Calculated properties

Si(001)-(2×1) surface terminated with hydrogen except at the reaction site, those unreacted Si-H bonds that were held in place (14 per cell) around the step Cl* + H* → HCl(g) (with one atom from each of two neighbouring top atoms that aren't dimerised (SiH-Cl and SiH-H); each site atom also has an outer H), supercell cross-section 2.4 nm² | finite-field PBEsol (remark: not checked against measurements; each bond is taken as a local mode) | total IR intensity of their stretching modes before the reaction step (electric field normal to the surface) 167 km/mol
monoclinic HfO2 (-111) surface after fluorination (18.3 × 10¹⁴ F atoms/cm²), Si atom (bonded to 3 H and Si; 2.2 Å above the adsorbate-free surface's top heavy atom) of intact adsorbed Si2H6, θ = 0.76 nm⁻² | HSE06 ΔSCF on r²SCAN+rVV10 geometries (remark: not checked against measurements; the surface is metastable, as it has a lower form) | Si 2p3/2 binding energy shift relative to Si bonded to 3 H and Si in gas-phase Si2H6 -0.21 eV
reaction MoCp(CO)2(NO)* + O* → Mo(CO)2(NO)* + cyclo[CH(O)CHCHCHCH]* on Mo(110) precovered with 11.4 O per nm², cell cross-section 1.75 nm^2 | RPBE//rev-vdW-DF2 (remark: the layer rearranges into a higher form than its reference, and a lower one may exist; the layer rearranges into a lower form than its reference; the layer has a lower arrangement that the search missed; the path's real top is probably higher; only an estimate, as no saddle converged) | reaction barrier referenced to the separately adsorbed reactants 3.83 eV
adsorbed Si3H8 on the Si-terminated (111) surface of C54-phase TiSi2 at a CH3CH(CH3)O precoverage of 4.4 nm⁻², cell cross-section 1.36 nm^2 | rev-vdW-DF2 (remark: the surface itself rearranges; the layer rearranges into a lower form than its reference; an adsorbed state may be short-lived; it may split as it lands; the search may have missed a lower arrangement of the layer) | longest Si–H bond in the adsorbed species 1.50 Å | r(Si–Si) within the adsorbate 2.35 Å
adsorbate-free anatase TiO2(101), ligand transfer O* + CCl4 → O-CCl3* + Cl*, which hands Cl to a top Ti atom (originally bonded to 5 O), 1.55 nm^2 surface supercell | r²SCAN+rVV10 (remark: the saddle may be that of another motion) | r(Cl-Ti) at the TS, bond formed 2.36 Å | r(C-O) at the TS, bond formed 3.03 Å | carbon-chlorine distance in the transition-state geometry, for the bond that breaks 3.45 Å | ω_imag at the TS, lower bound on its absolute value 60 1/cm
interstitial-type H defect near the interface of a monoclinic ZrO2(001) layer on non-crystalline SiO2, 0.1 Å from interface 1 in a-SiO2, bonded to 1 O for q = +1 and to 1 Si + 1 Zr for q = -1 | TASK (remark: one site in one model; the same calculation in HSE06 missed its lab check) | trap level Et(+1/-1) above EV of monoclinic ZrO2 3.94 eV
interstitial Ca solute atom in amorphous Si:H with c_H = 10 at.%, EF − E_VBM = Eg/2 | r²SCAN+rVV10 on r²SCAN geometries (remark: not checked against measurements; a learned potential made the glass; no lower charge was tried) | lowest-energy charge state 0.00 e
unmodified cobalt (0001), ordered monolayer of the thiol C11H22S (R-SH → RS* + ½ H2, R = undec-10-enyl) | r²SCAN+rVV10 on rev-vdW-DF2 geometries (remark: not checked against measurements; a small difference, which magnifies errors) | reaction energy ΔEr per molecule inserted into the monolayer (from 3.81 to 4.76 molecules/nm², negative if downhill) -2.5 eV | reaction energy ΔEr per molecule inserted into the monolayer (from 4.76 to 5.44 molecules/nm², negative if downhill) -2.4 eV
hydroxylated monoclinic ZrO2(-111), with 4.5 bridging OH per nm², surface O atom (bonded to H and Zr; accepting an H bond from N; 0.4 Å above the adsorbate-free surface's top heavy atom) beside intact adsorbed BuNH2, coverage 0.75 per nm² | HSE06 ΔSCF on r²SCAN+rVV10 geometries (remark: its lab check passed, but had no case like this; a bond of the surface opens) | O 1s core ionization energy (relative to the vacuum level of the surface with no adsorbate, calibrated using one experimental peak) 535.51 eV | O 1s binding energy shift relative to the substrate peak 0.88 eV
H2O(ads) on Ir(211) precovered with cyclopentadienyl (Cp) groups at 1.6 per nm², cell cross-section 1.82 nm^2 | rev-vdW-DF2 | Bader net charge Q_ads 0.05 e | adsorbate-induced work function change -0.06 eV | top harmonic vibrational frequency of the adsorbed species 3531 1/cm
Al(C2H5)2Cp adsorbed on Al-terminated Ni2Al3(10-11) | r²SCAN+rVV10//rev-vdW-DF2 (remark: the same calculation in rev-vdW-DF2 missed its lab check on binding energies; an adsorbate's ring lies on the surface, and has nearly left its metal; some starts fell apart, so it may be short-lived) | G_ads (harmonic), 10 Pa, 200 °C -0.73 eV | G_ads (harmonic), 10 Pa, 300 °C -0.44 eV | G_ads (harmonic), 10 Pa, 400 °C -0.14 eV
amorphous In-Ga-Zn oxide (In:Ga:Zn = 1:4:1), O atom (bonded to 1 In, 1 Ga and 2 Zn; 3.96 Å from the defect) at an O vacancy holding one H (charge +1; as H on metal; the missing O was bonded to 1 In, 1 Ga and 1 Zn; nearest metals Ga at 1.9 Å, In at 2.1 Å, Zn at 2.2 Å, Ga at 3.5 Å and Zn at 3.6 Å) | r²SCAN (remark: such values missed their lab check; a learned potential made the glass) | C_Q (e²qQ/h) of ¹⁷O -1.97 MHz | electric field gradient asymmetry parameter 0.62
Pd(111) (clean surface), C atom (in C2H5; bonded to 3 H and C; one of 2 alike) of reacted AlEt3 (split into C2H5Al (on Pd) and 2 × C2H5 (on Pd)), θ = 0.95 nm⁻² | RPBE ΔSCF on r²SCAN+rVV10 geometries (remark: not checked against measurements; other products may be lower) | core-level C 1s binding-energy shift (relative to C bonded to 3 H and C in gaseous AlEt3, after adding the adsorbate-free surface's work function) -1.26 eV
the reaction Hf(N(CH3)2)(NH2)(Cp)* → Hf(NH2)(Cp)* + N(CH3)2* on Hf/N-terminated HfN(100) | r²SCAN+rVV10//rev-vdW-DF2 (remark: the same calculation in rev-vdW-DF2 missed its lab check) | activation energy (Ea) relative to the adsorbed reactant state 1.07 eV
ferroelectric Pca2_1 Hf0.5Zr0.5O2(001) film sandwiched between W(110) electrodes under short-circuit conditions, 8 cation planes, ordered alloy, bcc W in-plane strained to the film, abrupt interfaces and one domain, polarization from a cubic fluorite reference pointing toward the top interface, single H atom inserted between cation planes 1 and 2 from the bottom, one per 79 Å², neutral | PBEsol on r²SCAN+rVV10 geometries (remark: not checked against measurements) | uncorrected E_form of the added H (reference H2, 0 K) 0.76 eV
amorphous InGaZnO4 with a surface OH density of 6.9 nm⁻², band of the bend of OH bonded to In and Zn (the higher in wavenumber of 2 such; one mode per cell) at the reacting site after the step O-H* + O-AlMe2* → (O)2AlMe* + CH4 (earlier: AlMe3 monomer binds at O-H and loses Me as CH4), supercell cross-section 1.2 nm² | r²SCAN+rVV10 (remark: such values missed their lab check in r2SCAN+rVV10; one small patch, and a learned potential made the glass; noisy force constants; the product may have lower forms) | wave number (harmonic) 875 1/cm | harmonic wavenumber after deuteration (H → D) 646 1/cm
In-Ga-Zn oxide (amorphous, 4:1:1 metal atomic ratio), O atom (bonded to 3 In and 1 Ga; 3.85 Å from the defect) at an O vacancy holding two H (charge +2; as one H on metal and a hydroxyl; the missing O was bonded to 3 In; nearest metals In at 2.1 Å, In at 2.1 Å, In at 2.2 Å, In at 3.0 Å and In at 3.5 Å) | r²SCAN (remark: not checked against measurements; a learned potential made the glass; the structure isn't a minimum in HSE06; without the cell's charged background, about 0.2 eV higher per unit of positive charge; with the core hole its sign may differ) | initial-state oxygen 1s core-electron binding energy minus its mean value in the film without defects 0.56 eV | initial-state O 1s core-level binding energy shift relative to the same atom in the defect-free structure 0.17 eV
gas-phase reaction AlH(CH3)2 + CH3CH2OH → AlH(CH3CH2O)(CH3) + CH4 | transition-state theory with Eckart tunneling on ωB97M-V//ωB97X-D3(BJ) (remark: this method missed its lab check on rates; overstated, as the saddle lies below the reactants) | log10 rate constant (cm3 molecule-1 s-1, 100 °C, high-P limit) -12.4 | log10 rate constant (cm3 molecule-1 s-1, 200 °C, high-P limit) -12.9 | log10 rate constant (cm3 molecule-1 s-1, 300 °C, high-P limit) -13.2 | log10 rate constant (cm3 molecule-1 s-1, 400 °C, high-P limit) -13.4
a-HfO2 between two TaN(001) contacts (4.8 extra O/nm²), Hf atom (bonded to 6 O at 1.98 to 2.60 Å; 2.7 Å from the defect's centre; 2.9 Å into the amorphous HfO2 from the electrode's outer plane) at an N vacancy (0.3 Å outside the electrode's outer plane) in a stack | r²SCAN (remark: one small model of the interface; the stack has a lower, rebuilt form; includes a wider rearrangement of the stack; atoms move off their sites) | Bader charge on Hf in the ground state 2.71 e | occupancy gain of the atom carrying the core hole (states within about ±1 eV of EF) 0.53
atomic H adsorbed on Ni/Si-terminated NiSi(111) precovered with 2.6 H per nm², cell cross-section 1.16 nm^2 | RPBE//rev-vdW-DF2 (remark: the same calculation in rev-vdW-DF2 missed its lab check on clean surfaces) | E_f [reference species: H2(g)] -0.10 eV | E_ads − E_ads(clean surface), positive if weaker 0.43 eV
α-quartz SiO2(0001) with 9.7 F per nm², after replacing 2.1 O per nm² by 2 F each, 1.44 nm² cell | rev-vdW-DF2//r²SCAN+rVV10 | change in vacuum level on surface modification, aligned to the potential in the slab interior 0.02 eV
β-ZrF4(100) with one added ZrF4 unit, reaction Zr(PEt3)2* + 4 F* → ZrF4(PEt3)2(g) at the added Zr atom (originally bonded to 6 F), 1.54 nm² cell | r²SCAN+rVV10 (remark: not checked against measurements; a state may be metastable; crowded by its periodic images) | E_des(etch product) 3.03 eV
individual V atom on a free-standing 1H-MoSe2 monolayer in which O occupies one Se site of the upper Se plane, at the top of the penetration barrier | r²SCAN+rVV10 | height above the mid-plane of the sheet -0.92 Å | electrons lost by V according to Bader charge analysis 1.08 e | Hirshfeld magnetic moment of V 0.79 Bohr magnetons | spin moment of the whole cell (N↑ − N↓) 1 Bohr magnetons | closest V–O distance 2.03 Å | closest V–Mo distance 2.05 Å
reaction H2O2 + Si(OH)3(Ge(SiH3)3) → H2O + Si(OH)3(OGe(SiH3)3) in water, undissociated species, c = 1 mol/L, pure H2O as implicit solvent only | ωB97M-V/C-PCM//B3LYP-D4 (remark: checked against only a few measurements) | Gibbs free energy of reaction at 25 °C -438.7 kJ mol⁻¹